DFT-PBEsol gives tetragonal Hg2GeSiSb4 (I-4) a min. optical phonon freq. at Γ (imag. as negative) of 20.89 1/cm. DFT-r2SCAN gives trigonal Ti3Si5C8 (P3m1) (remark: doubtful) a κL,c(300 K) of 34.79 W/m-K. DFT-PBEsol gives monoclinic cobalt arsenide (CoAs2) (P2_1/c) (uniaxially strained by +0.5% along [010]) an energy relative to the unstrained structure of 0.386 meV/atom and a uniaxial tensile stress (negative in compression) of 1.640 GPa. DFT-r2SCAN predicts that wurtzite ZnTe (ε_biax = +0.75% in the (10-10) plane) has a min. optical phonon freq. at Γ (imag. as negative) of 43.31 1/cm, an orientation-averaged phonon thermal conductivity at room temperature of 15.42 W/m-K, a lattice thermal conductivity κ⊥ (normal to c) at room temperature of 15.43 W/m-K, a κL,c(300 K) of 15.39 W/m-K and an isotopically pure lattice thermal conductivity κ_pure at room temperature, averaged over x, y and z of 15.99 W/m-K. Experiment gives unstrained ZnTe (F-43m) a thermal conductivity of 0.18 W/(cm K) (300 K, lattice part). Experiment gives unstrained ZnTe (cubic, F-43m) a thermal conductivity of 0.18 W/(cm K), or 18 W/(m K) (300 K). AM05 predicts that tetragonal magnesium zinc oxide (Mg2ZnO3) (I4/mmm) (uniaxially strained by -2.4% along [110]) has a calculated min. direct gap of 3.286 eV. DFT-PBEsol gives CsRbI2 (P4/mmm) (remark: without LO-TO splitting) an ω_max(Γ) of 78 1/cm. SevenNet-0 (machine-learned potential) gives SrVF6 (R-3m) (on the lattice of BaVF6) (remark: without LO-TO splitting) an ω_max(Γ) of 548 1/cm. DFT-PBEsol predicts that tetragonal intermetallic MgTaNi2 (P4/mmm) has a near-Fermi-level density of states (DOS, window half-width ≈ 0.2 eV) of 0.569 states/eV per atom, an average vF of 3.894 10⁵ m/s, an isotropic shear modulus μ (Hill approximation) of 53.74 GPa, a VRH-averaged elastic modulus E of 139.6 GPa, a C11 of 181.6 GPa and a C12 of 112.3 GPa. r2SCAN+D3(BJ) predicts that monoclinic AlPS2Se2 (C2) has an electron effective mass of 0.67 m₀. DFT-PBEsol predicts that orthorhombic intermetallic PtNiCuRu (Pmmm) (remark: doubtful: the cell and its end members may not have kept one structure) has a formation energy referenced to the P4/mmm phases of PtNiCu2 and PtNiRu2 of 135.3 meV/atom. DFT-PBEsol predicts that tetragonal V2SiSb3 (P-4m2) has a room-temperature resistivity of 114.3 uOhm cm. SevenNet-0 (machine-learned potential) gives tetragonal intermetallic TaMoRu3Co3 (P4mm) an isotropic shear modulus μ (Hill approximation) of 48.79 GPa, a VRH-averaged elastic modulus E of 137.2 GPa, a C11 of 282.3 GPa, a C12 of 213.5 GPa, a C13 of 227.2 GPa and a C33 of 299.5 GPa. DFT-r2SCAN predicts that rutile SnO2 (P42/mnm) (+1.5% biaxial strain in the (100) plane) has a calculated band gap of 1.60 eV. In experiments on SnO2 (P42/mnm), the band gap is 3.5 eV (n-type electrode). DFT-r2SCAN gives Ti2Al2CN (Imm2) a formation energy of -0.65 eV atom⁻¹. DFT-r2SCAN predicts that tetragonal intermetallic Pt2RhAl (P4/mmm) has a formation energy of -0.66 eV atom⁻¹. DFT-PBEsol gives hexagonal intermetallic LaNi3Cu2 (P6/mmm) ((0001) plane strained biaxially by +2.4%, remaining dimensions unchanged) a near-Fermi-level density of states (DOS, window half-width ≈ 0.2 eV) of 0.602 states/eV per atom, an energy relative to the unstrained structure of 15.31 meV/atom and an average in-plane stress (tensile positive) of 6.806 GPa. MACE-MPA-0 (machine-learned potential) predicts that Heusler HfPd2Sn (Fm-3m) has an isotropic shear modulus μ (Hill approximation) of 40.81 GPa, a VRH-averaged elastic modulus E of 112.0 GPa, a C11 of 175.6 GPa, a C12 of 131.6 GPa, a C44 of 61.66 GPa and a Poisson's ratio (Voigt–Reuss–Hill average) of 0.372. WC predicts that monoclinic intermetallic ScMo5 (C2/m) has a near-Fermi-level density of states (DOS, window half-width ≈ 0.2 eV) of 0.698 states/eV per atom. PET-MAD-S 1.6+D3(BJ) (machine-learned potential) gives Au2BrI (P-421m) (-0.5% uniaxial strain along [110]) an energy relative to the unstrained structure of 0.044 meV/atom and a uniaxial tensile stress (negative in compression) of -0.097 GPa. WC gives Cr3Si-type Nb3Si (under uniaxial strain of +1% in the [110] direction, other dimensions fixed) a near-Fermi-level density of states (DOS, window half-width ≈ 0.2 eV) of 1.378 states/eV per atom. DFT-PBEsol predicts that zinc-blende CdSe (F-43m) has an orientation-averaged phonon thermal conductivity at room temperature of 9.187 W/m-K and an isotopically pure lattice thermal conductivity κ_pure at room temperature, averaged over x, y and z of 9.538 W/m-K. As measured, CdSe (wurtzite, P63mc) has a thermal conductivity of 6.2 W/(m K) (single crystal). DD-r2SCANH predicts that orthorhombic cadmium mercury selenide (Cd2HgSe3) (Cmc2_1) has a calculated band gap of 1.18 eV. PET-MAD-S 1.6 (machine-learned potential) gives Mg3BN3 (P4/mmm) (at 4 GPa) (remark: without LO-TO splitting) an ω_max(Γ) of 1779 1/cm. DFT-r2SCAN predicts that rhombohedral AlGaNP (R3m) has a formation energy of -0.52 eV atom⁻¹. DFT-r2SCAN predicts that orthorhombic lanthanum zinc germanide (La2Zn3Ge) (Pmm2) has a V/N of 23.5 Å³ per atom. M08-HX predicts that tetragonal scandium gallium aluminum nitride (Sc2GaAlN4) (P4/mmm) (P = 5 GPa) has a calculated band gap of 4.75 eV. DFT-PBEsol predicts that hexagonal intermetallic HfNiSn (P6_3/mmc) has a calculated band gap of 0.00 eV. Experiment gives HfNiSn (half-Heusler, F-43m) a band gap of 0.22 eV (approximate, undoped). vdW-DF-cx gives monoclinic rubidium potassium thallium iodide (RbK2TlI4) (P2/m) (remark: doubtful) an electron effective mass of 0.51 m₀. DFT-HSE06 gives Ti2PtN (R-3m) a V/N of 12.5 Å³ per atom. DFT-HSE06 gives trigonal NaKTeBr6 (P312) (uniaxially strained by +1% along [11-20]) a calculated band gap of 3.28 eV. DFT-HSE06 predicts that NiCuTe (P4/nmm) has a near-Fermi-level density of states (DOS, window half-width ≈ 0.2 eV) of 0.329 states/eV per atom, an isotropic shear modulus μ (Hill approximation) of 36.71 GPa, a VRH-averaged elastic modulus E of 98.23 GPa, a C11 of 156.2 GPa, a C12 of 55.51 GPa and a C13 of 79.46 GPa. r2SCAN0 gives SrSnSe2 (Cm) a calculated min. direct gap of 1.610 eV.